Relaxed structures from a DFT study of Al(C2H5)3 adsorbed on Al/Rh-terminated RhAl(110) precovered with 4.0 C2H5 per nm²

They can include metastable forms and reference structures, such as a clean host or a free molecule. Learned potentials proposed many of the starting structures, and made any amorphous part.

A slab (Al33C14H35Rh32), relaxed in rev-vdW-DF2 with the first 32 atoms held:
114
Lattice="10.3569 0 0 -3.4523 9.7646 0 0 0 27.5" pbc="T T F"
Rh 0.863 1.221 6
Al 3.452 1.221 6
Rh 6.042 1.221 6
Al 8.631 1.221 6
Al 0 3.662 6
Rh 2.589 3.662 6
Al 5.178 3.662 6
Rh 7.768 3.662 6
Rh -0.863 6.103 6
Al 1.726 6.103 6
Rh 4.315 6.103 6
Al 6.905 6.103 6
Al -1.726 8.544 6
Rh 0.863 8.544 6
Al 3.452 8.544 6
Rh 6.042 8.544 6
Al 0 0 8.114
Rh 2.589 0 8.114
Al 5.178 0 8.114
Rh 7.768 0 8.114
Rh -0.863 2.441 8.114
Al 1.726 2.441 8.114
Rh 4.315 2.441 8.114
Al 6.905 2.441 8.114
Al -1.726 4.882 8.114
Rh 0.863 4.882 8.114
Al 3.452 4.882 8.114
Rh 6.042 4.882 8.114
Rh -2.589 7.324 8.114
Al 0 7.324 8.114
Rh 2.589 7.324 8.114
Al 5.179 7.324 8.114
Rh 0.841 1.233 10.18
Rh 6.047 1.221 10.18
Rh 2.608 3.648 10.189
Rh 7.785 3.651 10.185
Rh -0.884 6.108 10.221
Al 1.728 6.103 10.24
Rh 4.322 6.092 10.185
Rh 0.854 8.546 10.175
Al 3.449 8.544 10.245
Rh 6.041 8.542 10.202
Al 3.456 1.22 10.254
Al 8.631 1.223 10.281
Al 0.011 3.674 10.292
Al 5.182 3.655 10.258
Al 6.913 6.116 10.273
Al -1.737 8.541 10.272
Rh 2.595 0.004 12.244
Rh 2.577 7.341 12.22
Al 1.759 2.445 12.348
Rh 6.078 4.921 12.283
Rh 0.893 4.966 12.331
Al 5.181 0.035 12.359
Al 10.33 0.01 12.351
Al 6.929 2.447 12.353
Rh -0.814 2.454 12.399
Rh 4.349 2.479 12.377
Al -1.711 4.883 12.407
Al 3.432 4.874 12.401
Al -0.003 7.327 12.379
Al 5.151 7.329 12.364
Rh 4.284 9.739 12.366
Rh -2.579 7.351 12.522
C 1.833 4.686 14.327
H 2.942 4.665 14.446
C 4.822 2.573 14.536
H -3.091 9.201 14.53
C 4.001 9.757 14.53
C -0.892 2.761 14.55
H 1.555 3.654 14.585
Al 6.681 5.962 14.583
C -2.665 8.184 14.595
H 5.789 2.073 14.707
H 5.018 3.63 14.748
H -0.518 3.776 14.704
H 5.273 0 14.844
H 8.405 2.779 14.841
H 4.199 6.969 14.786
H -0.649 8.967 14.787
H 7.633 1.024 14.855
H 2.572 8.169 14.943
H 4.853 9.164 14.887
H 0.919 1.669 15.167
H 1.569 6.665 15.223
C 2.729 9.231 15.173
H 6.938 7.772 15.309
C -1.337 8.304 15.339
H 3.508 1.004 15.354
C 1.311 5.617 15.414
H 9.753 0.825 15.521
C -0.132 1.815 15.467
H 0.218 5.559 15.493
C 4.898 6.428 15.45
H -0.834 7.337 15.454
C 3.817 2.038 15.55
H 2.905 2.647 15.587
H 4.434 5.431 15.576
H -1.595 4.927 15.88
C 7.738 5.233 16.129
H 6.99 3.172 16.331
H -1.482 8.733 16.349
H 2.762 9.338 16.276
H 1.729 5.339 16.401
H -0.12 2.217 16.5
H 4.263 2.064 16.564
H 7.852 6.108 16.799
C 4.952 7.112 16.825
H 5.362 8.134 16.769
C 7.052 4.103 16.915
H 6.02 4.36 17.203
H 3.951 7.197 17.282
H 5.583 6.553 17.532
H 7.596 3.862 17.845

A slab (Al33C14H35Rh32), relaxed in rev-vdW-DF2 with the first 32 atoms held:
114
Lattice="10.3569 0 0 -3.4523 9.7646 0 0 0 27.5" pbc="T T F"
Rh 0.863 1.221 6
Al 3.452 1.221 6
Rh 6.042 1.221 6
Al 8.631 1.221 6
Al 0 3.662 6
Rh 2.589 3.662 6
Al 5.178 3.662 6
Rh 7.768 3.662 6
Rh -0.863 6.103 6
Al 1.726 6.103 6
Rh 4.315 6.103 6
Al 6.905 6.103 6
Al -1.726 8.544 6
Rh 0.863 8.544 6
Al 3.452 8.544 6
Rh 6.042 8.544 6
Al 0 0 8.114
Rh 2.589 0 8.114
Al 5.178 0 8.114
Rh 7.768 0 8.114
Rh -0.863 2.441 8.114
Al 1.726 2.441 8.114
Rh 4.315 2.441 8.114
Al 6.905 2.441 8.114
Al -1.726 4.882 8.114
Rh 0.863 4.882 8.114
Al 3.452 4.882 8.114
Rh 6.042 4.882 8.114
Rh -2.589 7.324 8.114
Al 0 7.324 8.114
Rh 2.589 7.324 8.114
Al 5.179 7.324 8.114
Rh 0.847 1.233 10.191
Rh 6.042 1.222 10.177
Rh 7.792 3.645 10.176
Rh 2.594 3.653 10.198
Rh -0.9 6.121 10.215
Al 1.728 6.094 10.238
Rh 4.334 6.087 10.18
Rh 0.859 8.538 10.178
Al 3.451 8.543 10.238
Rh 6.038 8.548 10.202
Al 3.45 1.221 10.264
Al 8.633 1.219 10.286
Al 0.019 3.67 10.299
Al 5.183 3.652 10.256
Al 6.916 6.122 10.268
Al -1.738 8.546 10.274
Rh 2.61 7.314 12.206
Al 5.187 0.024 12.348
Al 6.939 2.428 12.349
Rh 0.953 4.939 12.34
Rh 6.113 4.903 12.273
Al 5.175 7.312 12.349
Rh -0.839 9.754 12.252
Al 10.34 0.005 12.357
Rh -0.821 2.43 12.403
Al 1.766 2.461 12.419
Rh 4.37 2.469 12.389
Al -1.697 4.862 12.352
Al 3.489 4.865 12.39
Al 0.007 7.297 12.365
Rh 4.273 9.705 12.363
Rh -2.563 7.342 12.511
C 0.49 5.85 14.325
H 0.603 6.954 14.434
C 4.799 2.53 14.543
C 9.281 2.741 14.539
H -0.574 5.69 14.549
H -3.262 9.227 14.46
C 3.878 9.65 14.523
Al 6.722 5.938 14.574
C -2.78 8.234 14.571
H -0.775 3.775 14.721
H 4.224 6.902 14.66
H 5.652 1.876 14.773
H 8.208 2.693 14.775
H 5.151 3.546 14.751
H -0.779 9.042 14.846
H 1.687 9.589 14.83
H 7.471 0.915 14.876
H 2.478 8.003 14.899
H 4.742 9.077 14.885
C 2.611 9.069 15.146
H 6.796 7.803 15.245
H 3.263 1.175 15.323
H 0.763 1.785 15.266
H 2.796 2.882 15.324
H 2.397 5.464 15.329
C 4.877 6.332 15.35
C 1.329 5.246 15.448
H 4.424 5.321 15.368
C -1.527 8.465 15.414
H 9.648 0.817 15.51
C -0.312 1.841 15.499
C 3.641 2.195 15.47
H 1.21 4.156 15.489
H -1.053 7.525 15.724
H -1.591 5.048 16.096
C 7.7 5.286 16.214
H -1.772 9.033 16.33
H 2.641 9.155 16.25
H 7.093 3.177 16.396
H 1.009 5.65 16.43
H -0.404 2.227 16.534
H 3.959 2.286 16.528
C 4.802 6.943 16.756
H 5.192 7.974 16.781
H 7.678 6.177 16.872
C 7.011 4.123 16.951
H 5.936 4.301 17.108
H 3.764 6.987 17.13
H 5.384 6.363 17.487
H 7.458 3.952 17.945

A slab (Al33C14H35Rh32), relaxed in rev-vdW-DF2 with the first 32 atoms held:
114
Lattice="10.3569 0 0 -3.4523 9.7646 0 0 0 27.5" pbc="T T F"
Rh 0.863 1.221 6
Al 3.452 1.221 6
Rh 6.042 1.221 6
Al 8.631 1.221 6
Al 0 3.662 6
Rh 2.589 3.662 6
Al 5.178 3.662 6
Rh 7.768 3.662 6
Rh -0.863 6.103 6
Al 1.726 6.103 6
Rh 4.315 6.103 6
Al 6.905 6.103 6
Al -1.726 8.544 6
Rh 0.863 8.544 6
Al 3.452 8.544 6
Rh 6.042 8.544 6
Al 0 0 8.114
Rh 2.589 0 8.114
Al 5.178 0 8.114
Rh 7.768 0 8.114
Rh -0.863 2.441 8.114
Al 1.726 2.441 8.114
Rh 4.315 2.441 8.114
Al 6.905 2.441 8.114
Al -1.726 4.882 8.114
Rh 0.863 4.882 8.114
Al 3.452 4.882 8.114
Rh 6.042 4.882 8.114
Rh -2.589 7.324 8.114
Al 0 7.324 8.114
Rh 2.589 7.324 8.114
Al 5.179 7.324 8.114
Rh 0.852 1.225 10.195
Rh 6.021 1.23 10.204
Rh 2.58 3.662 10.185
Al 5.177 3.654 10.249
Rh 7.791 3.651 10.172
Rh -0.889 6.111 10.208
Al 1.728 6.091 10.239
Rh 4.339 6.085 10.174
Rh 0.876 8.547 10.195
Rh 6.05 8.535 10.201
Al 3.443 8.551 10.226
Al 3.457 1.222 10.27
Al 8.624 1.203 10.277
Al 0.011 3.652 10.297
Al 6.926 6.118 10.257
Al -1.722 8.543 10.266
Rh 2.63 7.281 12.198
Rh -0.813 9.748 12.249
Al 6.945 2.459 12.328
Rh 6.124 4.908 12.271
Al 0.036 7.3 12.334
Al 5.203 7.279 12.338
Rh 4.331 9.647 12.272
Al 1.755 2.447 12.396
Rh 9.5 2.353 12.381
Rh 4.361 2.481 12.37
Al -1.676 4.854 12.355
Rh 0.933 4.896 12.352
Al 3.483 4.862 12.38
Al 6.915 9.729 12.371
Al 5.224 0.056 12.547
Rh -2.523 7.332 12.477
C 0.492 5.529 14.414
H -3.289 9.308 14.413
H 4.017 9.571 14.43
C 2.911 9.709 14.351
C 8.835 2.572 14.457
C 4.312 2.868 14.54
C -2.789 8.312 14.467
H 7.734 2.559 14.595
H -0.591 5.463 14.593
Al 6.686 5.889 14.565
H 0.729 6.592 14.593
H 6.189 0.967 14.72
H -1.233 3.597 14.713
H 3.965 3.895 14.718
H 4.436 7.27 14.664
H -0.828 9.181 14.747
H 5.366 2.883 14.853
H 2.525 7.663 15.052
H 6.799 7.836 15.114
H 2.459 1.874 15.17
H 1.148 8.749 15.248
H 1.065 3.635 15.345
C -1.529 8.529 15.294
C 2.243 8.697 15.296
H 9.045 0.604 15.402
H 3.917 0.913 15.428
H 0.178 1.573 15.415
C 3.523 1.935 15.446
H 2.31 4.893 15.44
H 4.26 5.684 15.365
C 4.931 6.562 15.359
C 9.438 1.627 15.491
C 1.227 4.713 15.47
H -1.009 7.585 15.509
H -1.639 5.004 16.125
C 7.664 5.295 16.223
H 2.533 8.89 16.343
H -1.761 9.018 16.26
H 9.199 1.977 16.514
H 3.572 2.289 16.495
H 6.999 3.218 16.493
H 0.876 4.988 16.485
H 7.678 6.215 16.84
C 4.973 7.183 16.763
H 5.496 8.154 16.769
C 6.908 4.195 16.991
H 5.83 4.404 17.079
H 3.962 7.363 17.164
H 5.492 6.536 17.484
H 7.297 4.07 18.016

A slab (Al33C14H35Rh32), relaxed in rev-vdW-DF2 with the first 32 atoms held:
114
Lattice="10.3569 0 0 -3.4523 9.7646 0 0 0 27.5" pbc="T T F"
Rh 0.863 1.221 6
Al 3.452 1.221 6
Rh 6.042 1.221 6
Al 8.631 1.221 6
Al 0 3.662 6
Rh 2.589 3.662 6
Al 5.178 3.662 6
Rh 7.768 3.662 6
Rh -0.863 6.103 6
Al 1.726 6.103 6
Rh 4.315 6.103 6
Al 6.905 6.103 6
Al -1.726 8.544 6
Rh 0.863 8.544 6
Al 3.452 8.544 6
Rh 6.042 8.544 6
Al 0 0 8.114
Rh 2.589 0 8.114
Al 5.178 0 8.114
Rh 7.768 0 8.114
Rh -0.863 2.441 8.114
Al 1.726 2.441 8.114
Rh 4.315 2.441 8.114
Al 6.905 2.441 8.114
Al -1.726 4.882 8.114
Rh 0.863 4.882 8.114
Al 3.452 4.882 8.114
Rh 6.042 4.882 8.114
Rh -2.589 7.324 8.114
Al 0 7.324 8.114
Rh 2.589 7.324 8.114
Al 5.179 7.324 8.114
Rh 0.861 1.223 10.191
Rh 6.04 1.226 10.184
Rh 2.601 3.654 10.186
Rh 7.786 3.656 10.206
Rh -0.884 6.105 10.217
Al 1.723 6.103 10.24
Rh 4.311 6.098 10.179
Rh 0.851 8.548 10.171
Al 3.444 8.548 10.241
Rh 6.037 8.539 10.197
Al 3.459 1.225 10.258
Al 8.632 1.239 10.284
Al 0 3.669 10.297
Al 5.172 3.653 10.251
Al 6.912 6.122 10.263
Al -1.735 8.538 10.263
Rh 2.592 0 12.246
Rh 2.565 7.359 12.218
Al 10.306 0.018 12.309
Al 1.736 2.472 12.328
Rh 6.053 4.938 12.256
Rh 0.889 4.976 12.343
Al 5.177 0.048 12.361
Rh -0.856 2.46 12.383
Rh 4.326 2.497 12.39
Al 6.909 2.46 12.367
Al -1.706 4.889 12.432
Al 3.424 4.896 12.406
Al -0.017 7.322 12.351
Al 5.13 7.348 12.367
Rh 4.277 9.763 12.358
Rh -2.608 7.382 12.529
C 0.109 1.741 14.294
H 1.225 1.795 14.302
H -0.042 0.643 14.404
C 1.799 4.826 14.362
C 7.519 0.152 14.525
H 2.904 4.875 14.509
Al 6.6 5.923 14.534
H -1.055 9.583 14.456
C 4.745 2.667 14.568
H 1.562 3.799 14.659
C -2.458 7.91 14.683
H 7.649 1.212 14.775
H 5.74 2.235 14.76
H 4.871 3.741 14.75
H 5.356 0.071 14.891
H 4.309 7.13 14.948
H 4.967 9.405 14.899
H 7.009 8.5 14.953
H 8.706 4.571 15.06
H -0.305 8.091 15.079
H 2.734 8.291 15.106
C -1.22 8.697 15.111
H 1.483 6.832 15.165
C 2.842 9.374 15.244
H 7.273 3.635 15.385
H 0.1 5.746 15.38
C 1.198 5.794 15.379
H -2.448 7.066 15.42
H 3.66 1.016 15.525
H 2.778 2.55 15.539
C 3.779 2.102 15.599
C -0.336 2.332 15.63
C 7.721 4.629 15.561
C 5.019 6.576 15.588
H -0.115 3.404 15.701
H 8.947 2.206 15.801
H 4.489 5.628 15.821
H -1.33 9.085 16.143
H 2.895 9.575 16.333
H 1.548 5.556 16.403
H 0.196 1.825 16.457
H 4.162 2.315 16.617
H 5.74 8.313 16.737
C 5.242 7.343 16.901
C 7.915 4.843 17.067
H -2.007 5.83 17.298
H 4.291 7.558 17.418
H 8.587 4.087 17.511
H 6.958 4.778 17.607
H 5.872 6.776 17.602

A slab (Al33C14H35Rh32), relaxed in rev-vdW-DF2 with the first 32 atoms held:
114
Lattice="10.3569 0 0 -3.4523 9.7646 0 0 0 27.5" pbc="T T F"
Rh 0.863 1.221 6
Al 3.452 1.221 6
Rh 6.042 1.221 6
Al 8.631 1.221 6
Al 0 3.662 6
Rh 2.589 3.662 6
Al 5.178 3.662 6
Rh 7.768 3.662 6
Rh -0.863 6.103 6
Al 1.726 6.103 6
Rh 4.315 6.103 6
Al 6.905 6.103 6
Al -1.726 8.544 6
Rh 0.863 8.544 6
Al 3.452 8.544 6
Rh 6.042 8.544 6
Al 0 0 8.114
Rh 2.589 0 8.114
Al 5.178 0 8.114
Rh 7.768 0 8.114
Rh -0.863 2.441 8.114
Al 1.726 2.441 8.114
Rh 4.315 2.441 8.114
Al 6.905 2.441 8.114
Al -1.726 4.882 8.114
Rh 0.863 4.882 8.114
Al 3.452 4.882 8.114
Rh 6.042 4.882 8.114
Rh -2.589 7.324 8.114
Al 0 7.324 8.114
Rh 2.589 7.324 8.114
Al 5.179 7.324 8.114
Rh 0.862 1.22 10.193
Rh 6.044 1.223 10.185
Rh 2.587 3.661 10.185
Rh 7.772 3.658 10.191
Rh -0.867 6.104 10.183
Rh 4.317 6.101 10.188
Rh 0.865 8.542 10.187
Rh 6.039 8.55 10.189
Al 3.449 1.224 10.263
Al 8.631 1.218 10.267
Al 0.001 3.661 10.27
Al 5.179 3.658 10.259
Al 1.723 6.096 10.257
Al 6.909 6.103 10.263
Al -1.73 8.544 10.262
Al 3.457 8.549 10.261
Rh 2.59 7.313 12.247
Al 5.173 0.036 12.346
Rh 9.49 2.43 12.269
Rh 6.045 4.871 12.253
Rh -0.868 9.759 12.257
Al 6.899 2.412 12.387
Al 1.739 2.468 12.391
Rh 4.323 2.453 12.372
Al -1.702 4.902 12.381
Rh 0.88 4.902 12.374
Al 3.442 4.856 12.374
Rh -2.588 7.322 12.376
Al -0.024 7.303 12.367
Al 5.204 7.333 12.358
Rh 4.293 9.733 12.391
Al 6.882 9.745 12.4
C 4.386 2.529 14.569
C 0.916 5.109 14.567
C 7.743 7.391 14.573
H 2.745 7.831 14.638
C 4.086 9.573 14.586
H 0.927 6.177 14.839
H 5.316 2.026 14.873
H 4.513 3.579 14.875
H 1.892 4.719 14.897
H -1.611 7.082 14.906
H -2.71 8.44 14.888
H 5.006 9.064 14.921
H 1.914 9.387 14.892
H 7.572 0.843 14.966
H 6.717 5.48 14.956
H 3.062 0.843 15.05
H 2.252 2.417 15.102
H -0.254 3.324 15.087
H -1.197 4.821 15.087
H 5.659 6.893 15.075
C 2.849 8.835 15.101
C 3.208 1.905 15.31
C -0.205 4.4 15.318
C 6.686 6.537 15.272
H 0.046 0.77 15.774
H 7.358 3.009 15.794
H 2.872 8.671 16.194
H 3.369 1.966 16.405
H -0.062 4.503 16.412
H 6.828 6.559 16.37
C -0.069 0.821 16.876
C 7.191 3.099 16.883
H 6.328 3.774 17.016
H 0.136 1.878 17.123
H 2.006 0.146 17.246
H 6.033 1.281 17.2
H 8.074 3.616 17.29
H -2.651 8.614 17.331
Al 8.415 0.373 17.367
H 4.687 7.569 17.378
C 6.982 1.732 17.547
C -2.478 9.678 17.555
C 4.624 8.348 18.161
H 2.426 8.366 18.322
H 6.826 1.873 18.636
H 0.939 0.013 18.652
H 5.483 8.13 18.825
C 3.314 8.19 18.951
H 3.202 7.183 19.386
H 3.253 8.91 19.783

A slab (Al33C14H35Rh32), relaxed in rev-vdW-DF2 with the first 32 atoms held:
114
Lattice="10.3569 0 0 -3.4523 9.7646 0 0 0 30" pbc="T T F"
Rh 0.863 1.221 6
Al 3.452 1.221 6
Rh 6.042 1.221 6
Al 8.631 1.221 6
Al 0 3.662 6
Rh 2.589 3.662 6
Al 5.178 3.662 6
Rh 7.768 3.662 6
Rh -0.863 6.103 6
Al 1.726 6.103 6
Rh 4.315 6.103 6
Al 6.905 6.103 6
Al -1.726 8.544 6
Rh 0.863 8.544 6
Al 3.452 8.544 6
Rh 6.042 8.544 6
Al 0 0 8.114
Rh 2.589 0 8.114
Al 5.178 0 8.114
Rh 7.768 0 8.114
Rh -0.863 2.441 8.114
Al 1.726 2.441 8.114
Rh 4.315 2.441 8.114
Al 6.905 2.441 8.114
Al -1.726 4.882 8.114
Rh 0.863 4.882 8.114
Al 3.452 4.882 8.114
Rh 6.042 4.882 8.114
Rh -2.589 7.324 8.114
Al 0 7.324 8.114
Rh 2.589 7.324 8.114
Al 5.179 7.324 8.114
Rh 0.888 1.198 10.19
Rh 6.035 1.221 10.184
Al 8.628 1.214 10.241
Rh 2.564 3.684 10.191
Al 5.182 3.669 10.242
Rh 7.774 3.661 10.185
Rh -0.88 6.115 10.186
Rh 4.298 6.113 10.189
Rh 0.88 8.532 10.185
Rh 6.058 8.535 10.189
Al 3.457 1.226 10.253
Al -0.005 3.657 10.254
Al 1.72 6.098 10.3
Al 6.901 6.099 10.263
Al -1.721 8.549 10.299
Al 3.456 8.548 10.263
Rh 9.49 2.408 12.238
Rh 4.319 2.474 12.238
Rh 7.765 0.011 12.251
Rh 6.045 4.872 12.251
Al 0 7.326 12.309
Al 5.163 0.001 12.404
Rh 2.634 0.073 12.363
Al 1.727 2.44 12.38
Al 6.904 2.441 12.427
Rh 0.816 4.807 12.364
Al -1.71 4.884 12.408
Al 3.438 4.89 12.41
Al 5.178 7.324 12.371
Rh 7.747 7.295 12.395
Rh 2.608 7.353 12.397
Al -3.437 9.758 12.41
C -0.018 4.944 14.417
C -0.008 9.696 14.421
H -1.102 5.155 14.555
C 7.56 7.25 14.582
C 2.783 7.405 14.582
H 1.078 9.506 14.564
H 0.47 5.861 14.787
H -0.482 8.768 14.782
H 7.106 6.286 14.858
H -1.751 7.218 14.924
H 1.736 7.437 14.922
H 3.235 8.371 14.86
H 3.586 2.029 15.032
H -0.209 2.846 15.013
H 4.57 6.184 14.993
H 5.771 8.472 14.983
H 3.04 5.295 15.116
H -3.056 9.361 15.109
C 3.077 1.1 15.336
H 1.995 1.297 15.327
H 1.396 3.541 15.322
C 0.319 3.762 15.326
C 3.512 6.276 15.299
C 6.827 8.381 15.294
H 3.367 0.881 16.381
H 0.026 3.98 16.371
H 3.506 6.437 16.395
H 6.828 8.224 16.39
H 8.219 1.507 17.572
H 8.22 3.068 18.406
C 8.439 1.996 18.536
H 9.526 1.905 18.696
H 6.553 1.443 19.458
C 7.629 1.382 19.7
H 7.86 0.306 19.775
H 7.051 4.615 20.912
H 0.214 0.414 21.394
Al 7.966 2.287 21.431
C 7.045 3.99 21.825
H 5.975 3.752 21.979
H 5.824 9.206 22.095
C 9.981 0.259 22.311
C 9.248 1.541 22.736
H -1.732 5.104 22.863
H -0.379 2.332 22.991
C 7.579 4.796 23.019
H -3.134 9.657 23.084
H 6.998 5.714 23.204
H 8.703 1.368 23.684
H 7.561 4.206 23.949
